r2SCAN+rVV10 run on alpha-CdP2 finished: formation energy = -0.2 eV per atom
r²SCAN run on NaNiSbO4 in P2/c finished: formation energy = -1.6 eV per atom
r²SCAN run on Ta4Co4Si7 in I4/mmm finished: formation energy = -0.6 eV per atom